{"compound": "substitutional F at the O site in a-InGaZnO with In:Ga:Zn = 2:3:1", "system": "at an O site originally bonded to Ga at 1.84 Å, Ga at 1.85 Å, In at 2.16 Å", "method": "HISS", "remark": "a learned potential made the glass; not checked against measurements; one site in one model", "reaction energy for filling the oxygen vacancy with ½F2 (charge state 0 → +1, Fermi level at the CBM, negative if favorable) [eV]": -4.33, "reaction energy for filling the oxygen vacancy with ½F2 (charge state +2 → +1, Fermi level at the CBM, negative if favorable) [eV]": -5.35}